1. adsorbed Mn monomer at a type-B step (triangular microfacet) on Cu(111): transition-state theory on PBEsol with r2SCAN+rVV10's prefactor (remark: the same calculation in r2SCAN+rVV10 missed its lab check on barriers) ledge-diffusion hop rate per path along the step bottom at 25 °C 2.1e+08 s⁻¹, ledge-diffusion hop rate per path along the step bottom at 100 °C 1.3e+09 s⁻¹, ledge-diffusion hop rate per path along the step bottom at 250 °C 1.1e+10 s⁻¹, ledge-diffusion hop rate per path along the step bottom at 400 °C 3.5e+10 s⁻¹